Q: What does r2SCAN give for crystalline GaAs (F-43m) containing 6.25 Y_Ga impurities per hundred Ga sites (1.4×10²¹ cm⁻³) (periodically repeated neutral dopants, lattice constants fixed at the undoped r2SCAN values, no SOC) (remark: not checked against measurements)?
A: The shift of the valence band edge on doping (aligned at the host's cores) is -0.116 eV, the spectral weight kept by the valence band edge is 95 %, the share of the valence band edge on Y is 6.8 %, the shift of the conduction band edge on doping (aligned at the host's cores) is 0.107 eV, the spectral weight kept by the conduction band edge is 85 % and the share of the conduction band edge on Y is 0.4 %.

Q: What does TASK on r²SCAN+rVV10 geometries give for Br-substituted 2H-MoTe2 (P63/mmc, 6.25% of the Te sublattice, 1.6×10²¹ dopants/cm³) (bulk layered, fixed cell of the undoped crystal (r2SCAN+rVV10), periodic neutral dopants, mirror-only m site, SOC excluded) (remark: not checked against measurements; another form is close in energy, and other methods may prefer it)?
A: The shift of the valence band edge on doping (aligned at the host's cores) is -0.062 eV, the spectral weight kept by the valence band edge is 94 %, the share of the valence band edge on Br is 0.5 % and the spin splitting of the valence band edge (minority minus majority) is 0.076 eV.

Task: estimate the LAK on r²SCAN geometries result for InGaZnO4 (R3m) with Si on 4% of the Zn sites (4.9×10²⁰ cm⁻³) (crystal with Ga and Zn in separate layers, periodic array of neutral dopants, at the undoped r2SCAN lattice, site symmetry m, no spin-orbit coupling) (remark: not checked against measurements).
Answer: shift of the valence band edge on doping (aligned at the host's cores) -0.014 eV, spectral weight kept by the valence band edge 82 %, share of the valence band edge on Si 0.0 %, shift of the conduction band edge on doping (aligned at the host's cores) -0.039 eV, spectral weight kept by the conduction band edge 99 % and share of the conduction band edge on Si 0.3 %

Q: What does HSE06 on r²SCAN geometries give for silicon-doped BP (F-43m) with a dopant concentration of 6.7×10²⁰ atoms/cm³ (1.56% of the phosphorus replaced) (periodically repeated neutral dopants, lattice constants fixed at the undoped r2SCAN values, no SOC) (remark: not checked against measurements)?
A: The shift of the valence band edge on doping (aligned at the host's cores) is 0.139 eV, the spectral weight kept by the valence band edge is 93 %, the share of the valence band edge on Si is 2.7 %, the shift of the conduction band edge on doping (aligned at the host's cores) is 0.037 eV, the spectral weight kept by the conduction band edge is 99 % and the share of the conduction band edge on Si is 0.5 %.

Task: estimate the HSE06 on r²SCAN geometries result for silicon-doped c-BN (F-43m) (Si on 3.12% of N sites, 2.7×10²¹ Si atoms per cm³) (regular array of uncharged dopant atoms, r2SCAN-optimized cell of the undoped host, site point group 3m, spin-orbit effects omitted) (remark: not checked against measurements; another form is close in energy, and other methods may prefer it).
Answer: shift of the valence band edge on doping (aligned at the host's cores) -0.426 eV, spectral weight kept by the valence band edge 69 %, share of the valence band edge on Si 2.7 %, spin splitting of the valence band edge (minority minus majority) 0.072 eV, shift of the conduction band edge on doping (aligned at the host's cores) -0.008 eV and spectral weight kept by the conduction band edge 96 %

Q: What does LAK on r²SCAN geometries give for heavily Cd-doped GaAlAs2 (P-4m2) with 6.25% substitution on the Al sublattice (6.8×10²⁰ cm⁻³) (atomically ordered alloy, neutral dopants on a regular lattice, r2SCAN cell of the dopant-free crystal, SOC off) (remark: not checked against measurements)?
A: The shift of the valence band edge on doping (aligned at the host's cores) is 0.133 eV, the spectral weight kept by the valence band edge is 88 %, the share of the valence band edge on Cd is 4.0 %, the shift of the conduction band edge on doping (aligned at the host's cores) is 0.035 eV, the spectral weight kept by the conduction band edge is 97 % and the share of the conduction band edge on Cd is 0.2 %.

Task: estimate the r²SCAN on r²SCAN+rVV10 geometries result for 2H-MoTe2 (P63/mmc) with Re on 12.5% of the Mo sites (1.6×10²¹ cm⁻³) (bulk layered crystal, periodic array of neutral dopants, at the undoped r2SCAN+rVV10 lattice, site symmetry mm2, no spin-orbit coupling) (remark: not checked against measurements; another form is close in energy, and other methods may prefer it).
Answer: shift of the valence band edge on doping (aligned at the host's cores) -0.072 eV, spectral weight kept by the valence band edge 95 %, share of the valence band edge on Re 6.8 % and spin splitting of the valence band edge (minority minus majority) 0.079 eV

Task: estimate the HSE06 on r²SCAN geometries result for heavily Ti-doped Si3Ge (P-4m2) with 2.08% substitution on the Si sublattice (7.5×10²⁰ cm⁻³) (ordered alloy, periodic array of neutral dopants, site beside 2 Si and 2 Ge, at the undoped r2SCAN lattice, no spin-orbit coupling) (remark: not checked against measurements).
Answer: shift of the valence band edge on doping (aligned at the host's cores) -0.117 eV, spectral weight kept by the valence band edge 91 %, share of the valence band edge on Ti 11 %, shift of the conduction band edge on doping (aligned at the host's cores) 0.054 eV, spectral weight kept by the conduction band edge 89 % and share of the conduction band edge on Ti 1.7 %

Q: What does TASK on r²SCAN geometries give for lanthanum-doped c-SrTiO3 (Pm-3m) (La on 6.25% of Sr sites, 1.0×10²¹ La atoms per cm³) (periodically repeated neutral dopants, lattice constants fixed at the undoped r2SCAN values, no SOC) (remark: not checked against measurements; forms that distort the whole host were lower)?
A: The shift of the valence band edge on doping (aligned at the host's cores) is -0.062 eV, the spectral weight kept by the valence band edge is 99 %, the share of the valence band edge on La is 0.2 %, the shift of the conduction band edge on doping (aligned at the host's cores) is 0.068 eV, the spectral weight kept by the conduction band edge is 100 % and the share of the conduction band edge on La is 0.2 %.

Q: What does HSE06 on r²SCAN geometries give for carbon-doped c-BN (F-43m) (C on 6.25% of N sites, 5.3×10²¹ C atoms per cm³) (periodically repeated neutral dopants, lattice constants fixed at the undoped r2SCAN values, no SOC) (remark: not checked against measurements)?
A: The shift of the valence band edge on doping (aligned at the host's cores) is 0.747 eV, the spectral weight kept by the valence band edge is 84 %, the share of the valence band edge on C is 15 %, the shift of the conduction band edge on doping (aligned at the host's cores) is 0.230 eV, the spectral weight kept by the conduction band edge is 99 % and the share of the conduction band edge on C is 2.1 %.

Task: estimate the HSE06 on r²SCAN geometries result for InGaZnO4 (R3m) with B on 11.1% of the In sites (1.4×10²¹ cm⁻³) (crystal with Ga and Zn in separate layers, periodic array of neutral dopants, at the undoped r2SCAN lattice, site symmetry m, no spin-orbit coupling) (remark: not checked against measurements; another form is close in energy, and other methods may prefer it).
Answer: shift of the valence band edge on doping (aligned at the host's cores) 0.035 eV, spectral weight kept by the valence band edge 92 %, share of the valence band edge on B 0.0 %, shift of the conduction band edge on doping (aligned at the host's cores) -0.017 eV, spectral weight kept by the conduction band edge 94 % and share of the conduction band edge on B 0.7 %

Q: What does TASK on r²SCAN geometries give for rutile-phase GeO2 (space group P42/mnm) with 6.25% of the Ge atoms replaced by Zr (2.2×10²¹ cm⁻³) (periodically repeated neutral dopants, lattice constants fixed at the undoped r2SCAN values, no SOC) (remark: not checked against measurements)?
A: The shift of the valence band edge on doping (aligned at the host's cores) is -0.026 eV, the spectral weight kept by the valence band edge is 98 %, the share of the valence band edge on Zr is 0.1 %, the shift of the conduction band edge on doping (aligned at the host's cores) is 0.314 eV, the spectral weight kept by the conduction band edge is 88 % and the share of the conduction band edge on Zr is 0.6 %.

Q: What does TASK on r²SCAN geometries give for heavily C-doped GaAlAs2 (P-4m2) with 6.25% substitution on the Ga sublattice (6.8×10²⁰ cm⁻³) (atomically ordered alloy, neutral dopants on a regular lattice, r2SCAN cell of the dopant-free crystal, SOC off) (remark: not checked against measurements)?
A: The shift of the valence band edge on doping (aligned at the host's cores) is -0.003 eV, the spectral weight kept by the valence band edge is 97 %, the share of the valence band edge on C is 0.5 % and the spin splitting of the valence band edge (minority minus majority) is 0.014 eV.

Q: What does TASK on r²SCAN geometries give for beryllium-doped c-BN (F-43m) (Be on 3.12% of B sites, 2.7×10²¹ Be atoms per cm³) (periodically repeated neutral dopants, lattice constants fixed at the undoped r2SCAN values, no SOC) (remark: not checked against measurements)?
A: The shift of the valence band edge on doping (aligned at the host's cores) is 0.136 eV, the spectral weight kept by the valence band edge is 96 %, the share of the valence band edge on Be is 1.5 %, the shift of the conduction band edge on doping (aligned at the host's cores) is 0.120 eV, the spectral weight kept by the conduction band edge is 99 % and the share of the conduction band edge on Be is 1.2 %.

Q: What does TASK on r²SCAN geometries give for MgZnO2 (Pmc21) with Zr on 12.5% of the Mg sites (2.6×10²¹ cm⁻³) (ordered alloy, periodic array of neutral dopants, at the undoped r2SCAN lattice, site symmetry m, no spin-orbit coupling) (remark: not checked against measurements; the host is distorted throughout the cell; another form is close in energy, and other methods may prefer it)?
A: The shift of the valence band edge on doping (aligned at the host's cores) is -0.210 eV, the spectral weight kept by the valence band edge is 73 % and the share of the valence band edge on Zr is 0.2 %.

Task: estimate the TASK on r²SCAN geometries result for cubic BN (F-43m) with Be on 1.56% of the B sites (1.3×10²¹ cm⁻³) (periodic array of neutral dopants, at the undoped r2SCAN lattice, no spin-orbit coupling) (remark: not checked against measurements).
Answer: shift of the valence band edge on doping (aligned at the host's cores) 0.095 eV, spectral weight kept by the valence band edge 94 %, share of the valence band edge on Be 1.2 %, shift of the conduction band edge on doping (aligned at the host's cores) 0.063 eV, spectral weight kept by the conduction band edge 99 % and share of the conduction band edge on Be 0.6 %

Q: What does LAK on r²SCAN+rVV10 geometries give for Cl-substituted 2H-WS2 (P63/mmc, 2.08% of S replaced, N_Cl = 7.7×10²⁰ cm⁻³) (bulk layered host, neutral dopants in periodic supercell geometry, lattice held at undoped r2SCAN+rVV10 values, site sym. 3m, w/o SOC) (remark: not checked against measurements; another form is close in energy, and other methods may prefer it; its carriers are neither clearly free nor bound)?
A: The shift of the valence band edge on doping (aligned at the host's cores) is -0.032 eV, the spectral weight kept by the valence band edge is 99 %, the share of the valence band edge on Cl is 0.2 %, the spin splitting of the valence band edge (minority minus majority) is 0.031 eV, the shift of the conduction band edge on doping (aligned at the host's cores) is -0.074 eV and the spectral weight kept by the conduction band edge is 88 %.

Q: What does LAK on r²SCAN geometries give for Sn-doped InN (P63mc, 1.39% of In sites substituted, 4.5×10²⁰ cm⁻³) (periodically repeated neutral dopants, lattice constants fixed at the undoped r2SCAN values, no SOC) (remark: not checked against measurements)?
A: The shift of the valence band edge on doping (aligned at the host's cores) is -0.024 eV, the spectral weight kept by the valence band edge is 99 %, the share of the valence band edge on Sn is 0.1 %, the shift of the conduction band edge on doping (aligned at the host's cores) is -0.042 eV, the spectral weight kept by the conduction band edge is 99 % and the share of the conduction band edge on Sn is 0.8 %.

Q: What does TASK on r²SCAN geometries give for GaN (space group P63mc) doped with 2.7×10²¹ cm⁻³ B (6.25% of the Ga sublattice) (periodically repeated neutral dopants, lattice constants fixed at the undoped r2SCAN values, no SOC) (remark: not checked against measurements)?
A: The shift of the valence band edge on doping (aligned at the host's cores) is 0.047 eV, the spectral weight kept by the valence band edge is 94 %, the share of the valence band edge on B is 0.1 %, the shift of the conduction band edge on doping (aligned at the host's cores) is -0.126 eV, the spectral weight kept by the conduction band edge is 94 % and the share of the conduction band edge on B is 3.5 %.

Task: estimate the r2SCAN result for beryllium-doped AlAs (F-43m) with a dopant concentration of 3.4×10²⁰ atoms/cm³ (1.56% of the aluminum replaced) (periodically repeated neutral dopants, lattice constants fixed at the undoped r2SCAN values, no SOC) (remark: not checked against measurements).
Answer: shift of the valence band edge on doping (aligned at the host's cores) 0.052 eV, spectral weight kept by the valence band edge 97 %, share of the valence band edge on Be 0.7 %, shift of the conduction band edge on doping (aligned at the host's cores) 0.034 eV, spectral weight kept by the conduction band edge 100 % and share of the conduction band edge on Be 0.4 %

Task: estimate the LAK on r²SCAN geometries result for GaSb (F-43m) with Sn on 3.12% of the Sb sites (5.5×10²⁰ cm⁻³) (periodic array of neutral dopants, at the undoped r2SCAN+rVV10 lattice, no spin-orbit coupling) (remark: not checked against measurements).
Answer: shift of the valence band edge on doping (aligned at the host's cores) 0.101 eV, spectral weight kept by the valence band edge 97 %, share of the valence band edge on Sn 4.1 %, shift of the conduction band edge on doping (aligned at the host's cores) 0.068 eV, spectral weight kept by the conduction band edge 99 % and share of the conduction band edge on Sn 0.6 %

Q: What does r²SCAN on r²SCAN+rVV10 geometries give for Se-substituted 2H-MoS2 (P63/mmc, 6.25% of the S sublattice, 2.3×10²¹ dopants/cm³) (layered bulk, periodic dopants (q = 0), undoped r2SCAN+rVV10 cell, w/o SOC) (remark: not checked against measurements)?
A: The shift of the valence band edge on doping (aligned at the host's cores) is 0.003 eV, the spectral weight kept by the valence band edge is 100 %, the share of the valence band edge on Se is 1.4 %, the shift of the conduction band edge on doping (aligned at the host's cores) is -0.022 eV, the spectral weight kept by the conduction band edge is 99 % and the share of the conduction band edge on Se is 3.4 %.

Q: What does TASK on r²SCAN geometries give for AlN (P63mc) with S on 1.39% of the N sites (6.7×10²⁰ cm⁻³) (periodic array of neutral dopants, at the undoped r2SCAN lattice, site symmetry m, no spin-orbit coupling) (remark: not checked against measurements)?
A: The shift of the valence band edge on doping (aligned at the host's cores) is -0.016 eV, the spectral weight kept by the valence band edge is 98 %, the share of the valence band edge on S is 1.4 %, the spin splitting of the valence band edge (minority minus majority) is 0.009 eV, the shift of the conduction band edge on doping (aligned at the host's cores) is 0.019 eV and the spectral weight kept by the conduction band edge is 88 %.

Q: What does r2SCAN give for cubic SrTiO3 (Pm-3m) with Si/(Si+Ti) = 3.7% (6.2×10²⁰ cm⁻³) (periodically repeated neutral dopants, lattice constants fixed at the undoped r2SCAN values, no SOC) (remark: not checked against measurements)?
A: The shift of the valence band edge on doping (aligned at the host's cores) is 0.040 eV, the spectral weight kept by the valence band edge is 99 %, the share of the valence band edge on Si is 0.0 %, the shift of the conduction band edge on doping (aligned at the host's cores) is 0.017 eV, the spectral weight kept by the conduction band edge is 93 % and the share of the conduction band edge on Si is 0.0 %.